(100)-oriented germanium (2×1 surface, 1 SH + 1 H on each dimer, all SH on one side of the dimer row), etch step (*Ge)2(*GeH)Ge(SH) + HCl(g) → (*Ge)2(*GeH)GeCl + H2S(g) (HCl replacing SH), Ge with initial-state bonds to S at 2.27 Å and to Ge at 2.45, 2.46 and 2.51 Å, 2.27 Å bond cleaving, in a 1.28 nm² cell
functional: HSE06-D3(BJ)//r2SCAN+rVV10
remark: not checked against measurements
adsorption energy before reaction (negative if bound): -0.41 eV
reaction energy (from the separated reactants to the separated products): -0.14 eV
reaction energy (from the separated reactants to the adsorbed products, before desorption): -0.39 eV
desorption energy of the gaseous product: 0.26 eV

uncovered (111) face of rhodium, Cl atom (in Cl2MoO; bonded to Mo, and to Rh of the surface) of reacted MoOCl4 (split into Cl2MoO (on Rh) and 2 × Cl (on Rh)), at a coverage of 1.01/nm²
functional: r2SCAN on r2SCAN+rVV10 geometries
remark: other products may be lower
Bader charge of Cl (ground state): -0.46 e
Bader charge of Cl (with the core hole, counting its charge): -0.01 e
adsorbate's gain of Bader electrons with the core hole (which overstates the charge transfer): 0.74